DFT results

1. glassy Si0.95Al0.05O0.752N0.815: r2SCAN+rVV10 (remark: a learned potential made the glass) harmonic phonon specific heat at 500 K 0.963 J/(g K), harmonic phonon specific heat at 600 K 1.03 J/(g K)
2. glassy C95H5 (at.%, density 3.084 g/cm³): r2SCAN+rVV10 (remark: a learned potential made the glass; the glass is under strong stress) harmonic phonon specific heat at 500 K 1.23 J/(g K), harmonic phonon specific heat at 600 K 1.42 J/(g K)
3. glassy (HfO2)0.78(Al2O3)0.22: r2SCAN+rVV10 (remark: a learned potential made the glass) harmonic phonon specific heat at 500 K 0.401 J/(g K), harmonic phonon specific heat at 600 K 0.416 J/(g K)
4. melt-quenched amorphous Mo46Al20B34: r2SCAN meta-GGA (remark: a learned potential made the glass) harmonic phonon specific heat at 100 K 0.170 J/(g K), harmonic phonon specific heat at 150 K 0.252 J/(g K), harmonic phonon specific heat at 200 K 0.308 J/(g K), harmonic phonon specific heat at 250 K 0.348 J/(g K), harmonic phonon specific heat at 300 K 0.375 J/(g K), harmonic phonon specific heat at 400 K 0.409 J/(g K)
5. glassy (SiO2)0.747(SrO)0.2(La2O3)0.053: r2SCAN+rVV10 (remark: a learned potential made the glass) harmonic phonon specific heat at 100 K 0.236 J/(g K), harmonic phonon specific heat at 150 K 0.347 J/(g K), harmonic phonon specific heat at 200 K 0.436 J/(g K), harmonic phonon specific heat at 250 K 0.508 J/(g K), harmonic phonon specific heat at 300 K 0.568 J/(g K), harmonic phonon specific heat at 400 K 0.657 J/(g K)
6. glassy Hf0.73Ba0.27O0.709N0.681: r2SCAN+rVV10 (remark: a learned potential made the glass) harmonic phonon specific heat at 100 K 0.124 J/(g K), harmonic phonon specific heat at 150 K 0.170 J/(g K), harmonic phonon specific heat at 200 K 0.205 J/(g K), harmonic phonon specific heat at 250 K 0.231 J/(g K), harmonic phonon specific heat at 300 K 0.250 J/(g K), harmonic phonon specific heat at 400 K 0.274 J/(g K)
7. glassy Ge23Sb11Se66: r2SCAN+rVV10 (remark: a learned potential made the glass) harmonic phonon specific heat at 100 K 0.209 J/(g K), harmonic phonon specific heat at 150 K 0.250 J/(g K), harmonic phonon specific heat at 200 K 0.270 J/(g K), harmonic phonon specific heat at 250 K 0.281 J/(g K), harmonic phonon specific heat at 300 K 0.287 J/(g K), harmonic phonon specific heat at 400 K 0.294 J/(g K)
8. glassy Ge19As17Se64: r2SCAN+rVV10 (remark: a learned potential made the glass) harmonic phonon specific heat at 500 K 0.317 J/(g K), harmonic phonon specific heat at 600 K 0.319 J/(g K)
9. glassy Ge26As5Sb13Se56: r2SCAN+rVV10 (remark: a learned potential made the glass) harmonic phonon specific heat at 100 K 0.213 J/(g K), harmonic phonon specific heat at 150 K 0.253 J/(g K), harmonic phonon specific heat at 200 K 0.272 J/(g K), harmonic phonon specific heat at 250 K 0.281 J/(g K), harmonic phonon specific heat at 300 K 0.287 J/(g K), harmonic phonon specific heat at 400 K 0.293 J/(g K)
10. glassy (SiO2)0.711(BaO)0.258(Al2O3)0.031: r2SCAN+rVV10 (remark: a learned potential made the glass) harmonic phonon specific heat at 100 K 0.228 J/(g K), harmonic phonon specific heat at 150 K 0.327 J/(g K), harmonic phonon specific heat at 200 K 0.407 J/(g K), harmonic phonon specific heat at 250 K 0.473 J/(g K), harmonic phonon specific heat at 300 K 0.528 J/(g K), harmonic phonon specific heat at 400 K 0.611 J/(g K)
11. glassy (SiO2)0.667(K2O)0.2(Na2O)0.133: r2SCAN+rVV10 (remark: a learned potential made the glass) harmonic phonon specific heat at 100 K 0.367 J/(g K), harmonic phonon specific heat at 150 K 0.512 J/(g K), harmonic phonon specific heat at 200 K 0.620 J/(g K), harmonic phonon specific heat at 250 K 0.704 J/(g K), harmonic phonon specific heat at 300 K 0.772 J/(g K), harmonic phonon specific heat at 400 K 0.871 J/(g K)
12. glassy Hf0.91Si0.09O1.405N0.396: r2SCAN+rVV10 (remark: a learned potential made the glass) harmonic phonon specific heat at 500 K 0.319 J/(g K), harmonic phonon specific heat at 600 K 0.331 J/(g K)